First-principles data

At the DFT-LDA level, the (100) surface of SrRuIrSi2 (space group I-4m2) (10.4 Å film) (remark: doubtful: it includes the strain energy of another functional's geometry) shows a surface energy of 2.05 J/m².
According to GGA-PBEsol, the (100) surface of La5SnTe4 (space group I4/m) (10.2 Å film) has a surface energy of 0.75 J/m².
At the GGA-PBEsol level, the (11-20) rhombohedral ordered Rb0.8K0.2H surface (space group R-3m, no. 166) (6.2 Å thick) shows a surface energy of 0.29 J/m².
According to PBEsol+D3(BJ), the (11-20) trigonal CaMg5As4 surface (space group P-3m1, no. 164) (4.3 Å thick) (remark: doubtful: it includes the strain energy of another functional's geometry) has a surface energy of 1.10 J/m².